Simulation summary

* MoAu3 [R-3m]: AM05 volume per atom 16 Å3/atom